Simulation summary

## L21 InCu2Sc
DFT (r2SCAN) results
per-atom electron population of the occupied In(5p) states: 3.0
centroid of the occupied In 5p PDOS (E_F = 0): -2.93 eV

## Al4GaPd3La2 in P-4m2, tetragonal
DFT (r2SCAN) results
remark: metallic, and in good metals electrons carry most of the heat
ratio of bulk to shear moduli (K/G): 3.98
longitudinal sound velocity v_L: 4.51 km s⁻¹
v_t: 1.96 km s⁻¹
mean sound velocity v_m: 2.21 km s⁻¹
characteristic Debye temperature Θ: 243 K
κ_min: 0.64 W/m-K